Q: What does Meep, on r2SCAN give for tetragonal VW2Si6 [I4/mmm]?
A: The extinction ratio of the wire-grid polariser at a wavelength of 365 nm is 46.3 dB and the transmittance of the wire-grid polariser at a wavelength of 365 nm is 52 %.

Task: estimate the Meep, on r2SCAN result for Ca9Sn3N2 [P-3m1].
Answer: extinction ratio of the wire-grid polariser at a wavelength of 365 nm 23.9 dB and transmittance of the wire-grid polariser at a wavelength of 365 nm 66 %

Task: estimate the Meep, on r2SCAN result for trigonal LaAl4Sb5 [P3m1] (gap: HSE06, wavelength: 365, period: 100, width: 30, height: 150).
Answer: extinction ratio of the wire-grid polariser at a wavelength of 365 nm 37.8 dB and transmittance of the wire-grid polariser at a wavelength of 365 nm 58 %

Task: estimate the Meep, on r2SCAN result for trigonal SrZn2Sb2 [P-3m1].
Answer: extinction ratio of the wire-grid polariser at a wavelength of 365 nm 42.8 dB and transmittance of the wire-grid polariser at a wavelength of 365 nm 62 %

Task: estimate the Meep, on r2SCAN result for type-I clathrate Ba4Pd3Si20.
Answer: extinction ratio of the wire-grid polariser at a wavelength of 365 nm 40.6 dB and transmittance of the wire-grid polariser at a wavelength of 365 nm 63 %

Q: What does Meep, on r2SCAN give for trigonal Re3OsCu [P-3m1]?
A: The extinction ratio of the wire-grid polariser at a wavelength of 365 nm is 42.0 dB and the transmittance of the wire-grid polariser at a wavelength of 365 nm is 64 %.

Task: estimate the Meep, on r2SCAN result for TiMo3N4 [P63mc].
Answer: extinction ratio of the wire-grid polariser at a wavelength of 365 nm 33.6 dB and transmittance of the wire-grid polariser at a wavelength of 365 nm 65 %

Q: What does Meep, on r2SCAN with the gap of HSE06 give for tetragonal HgGa2SiAs4 [I-42m]?
A: The extinction ratio of the wire-grid polariser at a wavelength of 365 nm is 35.2 dB and the transmittance of the wire-grid polariser at a wavelength of 365 nm is 62 %.

Task: estimate the Meep, on r2SCAN result for orthorhombic InSn3As [Imm2].
Answer: extinction ratio of the wire-grid polariser at a wavelength of 365 nm 45.9 dB and transmittance of the wire-grid polariser at a wavelength of 365 nm 61 %

Task: estimate the an index that was given by hand result for hexagonal TaSi2 (gap: HSE06, wavelength: 365, period: 100, width: 30, height: 150) (remark: with an index that was given by hand).
Answer: extinction ratio of the wire-grid polariser at a wavelength of 365 nm 60.7 dB, transmittance of the wire-grid polariser at a wavelength of 365 nm 58 %, film refractive index at 365 nm 3.97 and imaginary part of the film's refractive index at 365 nm 2.39

Q: What does Meep, on r2SCAN give for orthorhombic MoNiB [Pnma]?
A: The extinction ratio of the wire-grid polariser at a wavelength of 365 nm is 35.9 dB and the transmittance of the wire-grid polariser at a wavelength of 365 nm is 65 %.

Task: estimate the Meep, on r2SCAN with the gap of HSE06 result for orthorhombic La4Al4Ge6Si12O13 [Immm].
Answer: extinction ratio of the wire-grid polariser at a wavelength of 365 nm 21.1 dB and transmittance of the wire-grid polariser at a wavelength of 365 nm 66 %

Q: What does Meep, on r2SCAN with the gap of HSE06 give for half-Heusler TiNiGe [F-43m]?
A: The extinction ratio of the wire-grid polariser at a wavelength of 365 nm is 43.0 dB and the transmittance of the wire-grid polariser at a wavelength of 365 nm is 62 %.

Q: What does Meep, on r2SCAN+U with the gap of HSE06 give for tetragonal TaMo2O6 [P42nm]?
A: The extinction ratio of the wire-grid polariser at a wavelength of 365 nm is 5.5 dB and the transmittance of the wire-grid polariser at a wavelength of 365 nm is 86 %.

Q: What does Meep, on r2SCAN give for monoclinic Ti3Sn11O7 [C2/m]?
A: The extinction ratio of the wire-grid polariser at a wavelength of 365 nm is 21.0 dB and the transmittance of the wire-grid polariser at a wavelength of 365 nm is 73 %.

Q: What does Meep, on r2SCAN with the gap of HSE06 give for orthorhombic Sr8Zr2Ta19Fe14Co7Sn5Sb16S8 [Imm2] (gap: HSE06, wavelength: 365, period: 100, width: 30, height: 150)?
A: The extinction ratio of the wire-grid polariser at a wavelength of 365 nm is 38.1 dB and the transmittance of the wire-grid polariser at a wavelength of 365 nm is 64 %.